1. Zn<sub>2</sub>Be<sub>4</sub>Ca<sub>3</sub>As<sub>6</sub> (space group P-3m1, trigonal), gap: HSE06, wavelength: 589, thickness: 500: r²SCAN+rVV10 with independent particles and HSE06's gap difference in optical absorption threshold between polarizations 0.11 eV, absorption coefficient at 589 nm 0.00 per μm, maximum theoretical power conversion efficiency (PCE) of a solar absorber layer 500 nm thick 4.8 %, high-frequency dielectric constant ε<sub>∞</sub> in the independent-particle approximation 9.26
2. ZnKP (space group P-6m2, hexagonal), gap: HSE06, wavelength: 589, thickness: 500: r²SCAN with independent particles and HSE06's gap difference in optical absorption threshold between polarizations 1.27 eV, absorption coefficient at 589 nm 3.22 per μm, maximum theoretical power conversion efficiency (PCE) of a solar absorber layer 500 nm thick 25.1 %, high-frequency dielectric constant ε<sub>∞</sub> in the independent-particle approximation 6.75